DFT results

Q: What does r2SCAN+rVV10 give for the (110) surface plane of Ti2CuSb3 (P-4m2)?
A: The vacuum work function is 4.71 eV.

Task: estimate the DFT-r2SCAN result for the (310) surface of Ti4TaMo (C2/m).
Answer: vacuum work function 4.36 eV

Task: estimate the DFT-PBEsol result for the (10-13) surface plane of YHf2B6 (P6/mmm).
Answer: vacuum work function 3.80 eV

Task: estimate the DFT-r2SCAN result for the (11-23) surface of MoB3 (R-3m).
Answer: vacuum work function 4.67 eV

Task: estimate the DFT-r2SCAN result for the (11-20) surface of LaMg2Ni9 (R-3m).
Answer: vacuum work function 3.76 eV

Task: estimate the r2SCAN+D4 result for the (0001) surface plane of YB (R-3m).
Answer: vacuum work function 3.83 eV

Task: estimate the DFT-r2SCAN result for the (120) surface of Ca2Ga3 (Fdd2).
Answer: vacuum work function 3.61 eV

Task: estimate the DFT-r2SCAN result for the (131) surface plane of TaPd5 (Cmmm).
Answer: vacuum work function 4.88 eV

Q: What does r2SCAN+D4 give for the (0001) surface of CuPt2Te6 (P-31m)?
A: The vacuum work function is 4.88 eV.

Q: What does vdW-DF3-opt2 give for the (40-3) surface of Nd2BC (C2/m)?
A: The vacuum work function is 3.12 eV.

Q: What does DFT-r2SCAN give for the (331) surface plane of Ti2WGa (Fm-3m)?
A: The vacuum work function is 4.26 eV.

Task: estimate the r2SCAN+rVV10 result for the (11-1) surface plane of Ba2Rh2In (C2/c).
Answer: vacuum work function 2.49 eV

Task: estimate the r2SCAN+rVV10 result for the (110) surface plane of Sr19Al9N9 (C2/m).
Answer: vacuum work function 3.04 eV

Q: What does DFT-r2SCAN give for the (11-21) surface plane of BaPt3Au2 (P6/mmm)?
A: The vacuum work function is 4.28 eV.

Task: estimate the DFT-r2SCAN result for the (11-22) surface plane of Ta5Si3B (P6_3/mcm).
Answer: vacuum work function 4.41 eV

Q: What does DFT-r2SCAN give for the (20-25) surface of Ta2Mo5 (R-3m)?
A: The vacuum work function is 3.89 eV.